Computed values

AgCuZnSiTe4 [I-4, tetragonal] | r2SCAN+rVV10 | root mean square atomic displacement (Ag, ∥ c, 298 K) 0.161 Å | rms vibrational amplitude of silver in a direction perpendicular to c at 298 K 0.152 Å | root mean square atomic displacement (Cu, ∥ c, 298 K) 0.129 Å | rms vibrational amplitude of copper in a direction perpendicular to c at 298 K 0.139 Å | root mean square atomic displacement (Zn, ∥ c, 298 K) 0.135 Å | rms vibrational amplitude of zinc in a direction perpendicular to c at 298 K 0.130 Å
HfTi2Pt4Sb4 [I-42m, tetragonal] | DFT (r2SCAN) | static dielectric constant κ 21
Sr3Al2Sn2 [Immm, orthorhombic] | PBEsol+SOC | electrical resistivity at 300 K 61 μΩ·cm
Ag2CdSiTe2Se2 [Fmm2], electrons | HSE06+SOC | Seebeck coefficient (1e+18 cm⁻³ doping, 600 K) -330 uV/K | Seebeck coefficient (1e+19 cm⁻³ doping, 600 K) -154 uV/K | Seebeck coefficient (1e+20 cm⁻³ doping, 600 K) -74 uV/K
SrCrP2O7 [P21/c], at 600 K | r2SCAN+U | κL 1.5 W m-1 K-1 | κL (isotopically pure) 1.5 W m-1 K-1 | κph with boundary scattering for 100 nm grains 1.4 W m-1 K-1 | phonon thermal diffusivity 0.53 mm²/s | constant-volume volumetric heat capacity ρc_v 2.79 MJ/(m³ K) | heat-capacity-weighted anharmonic phonon linewidth as a percentage of frequency 4.0
rocksalt TaC [Fm-3m, cubic] | DFT (r2SCAN) | slope of ω(P) for the highest-energy phonon 3.3 cm-1/GPa | Grüneisen parameter γi of the highest-wavenumber mode 2.06 | γ_min for phonon modes with ω ≥ 50 cm-1 2.06 | elastic bulk modulus 339 GPa; vs observed: bulk modulus = 330 GPa (298 K, isothermal)
B-Nb2O5 [C2/c] | DFT (r2SCAN) | percent a-axis strain at 1% volumetric strain 0.18 | percent change in lattice parameter b per 1% change in volume 0.31 | percent change in lattice parameter c per 1% change in volume 0.35
Ca4GeN4 [P2_1/c, monoclinic] | DFT (r2SCAN) | average self-force constant of Ca 130 N/m | average self-force constant of Ge 376 N/m | average self-force constant of N 175 N/m
beta-Na2S2, p-type transport | HSE06+SOC | Seebeck coefficient (1e+18 cm⁻³ doping, 900 K) 809 uV/K | Seebeck coefficient (1e+19 cm⁻³ doping, 900 K) 611 uV/K | Seebeck coefficient (1e+20 cm⁻³ doping, 900 K) 413 uV/K | Seebeck coefficient (1e+21 cm⁻³ doping, 900 K) 217 uV/K
Sb2TeS2 [R-3m, rhombohedral] | r2SCAN+rVV10 (remark: has imaginary modes) | softest phonon mode frequency (negative if unstable) -64 cm⁻¹ | highest phonon frequency ω_max 261 cm⁻¹
TmWO4Cl [P-1, triclinic], at 600 K | DFT (r2SCAN) | frequency at which the normalised accumulated lattice thermal conductivity reaches 50% 43 cm⁻¹ | frequency at which the normalised accumulated lattice thermal conductivity reaches 90% 280 cm⁻¹
Ba8Bi4Zr3O24 [I4/mmm, tetragonal] | DFT (r2SCAN) (remark: has imaginary modes; without LO-TO splitting) | top zone-centre optical mode 772 cm⁻¹